First-principles data

PBE0-D3(BJ)//ωB97X-D3(BJ) run on gas-phase dissociation MoO2(Me-amd) → MoO2 + Me-amd, Me-amd: N,N'-dimethylacetamidinato (remark: not checked against measurements) finished: bond dissociation energy at 0 K = 5.02 eV
PBE0-D3(BJ)//ωB97X-D3(BJ) run on the gas-phase dissociation InHMeCl → InMeCl + H (remark: not checked against measurements) finished: bond dissociation energy at 0 K = 2.76 eV
PBE0-D3(BJ)//ωB97X-D3(BJ) run on dissociation of gaseous Te(SiH₃) into Te and SiH₃ (remark: not checked against measurements) finished: bond dissociation energy at 0 K = 2.69 eV
B2GP-PLYP-D3(BJ)//ωB97X-D3(BJ) run on gas-phase dissociation Ta(NtBu)(OH)3 → Ta(OH)3 + NtBu (remark: not checked against measurements) finished: bond dissociation energy at 0 K = 6.13 eV
B2GP-PLYP-D3(BJ)//ωB97X-D3(BJ) run on reaction ZrCl₃(NCO)(g) → ZrCl₂(NCO)(g) + Cl(g) (remark: not checked against measurements) finished: bond dissociation energy at 0 K = 4.99 eV
ωB97M-V//ωB97X-D3(BJ) run on the gas-phase dissociation MnH(CO)3 → Mn(CO)3 + H (remark: not checked against measurements; a ground state's spin is unsure) finished: bond dissociation energy at 0 K = 2.59 eV
B2GP-PLYP-D3(BJ)//ωB97X-D3(BJ) run on loss of NH₃ from TiCl₂(NH₃) to give TiCl₂ in the gas phase (remark: not checked against measurements) finished: bond dissociation energy at 0 K = 1.24 eV
B2GP-PLYP-D3(BJ)//ωB97X-D3(BJ) run on gas-phase dissociation Mg(iPr)Cl → MgCl + iPr (remark: not checked against measurements) finished: bond dissociation energy at 0 K = 2.11 eV
r2SCAN-D4//ωB97X-D3(BJ) run on reaction ReOF₅(g) → ReOF₄(g) + F(g) (remark: not checked against measurements) finished: bond dissociation energy at 0 K = 3.23 eV
PBE0-D3(BJ)//ωB97X-D3(BJ) run on the gas-phase dissociation PCl2Br → PClBr + Cl (remark: not checked against measurements) finished: bond dissociation energy at 0 K = 3.21 eV
r2SCAN-D4//ωB97X-D3(BJ) run on loss of OH from MoO(OH)₂ to give MoO(OH) in the gas phase (remark: not checked against measurements; a ground state's spin is unsure) finished: bond dissociation energy at 0 K = 4.34 eV
r2SCAN-D4//ωB97X-D3(BJ) run on gas-phase dissociation AlPhCl → AlCl + Ph (remark: not checked against measurements) finished: bond dissociation energy at 0 K = 2.00 eV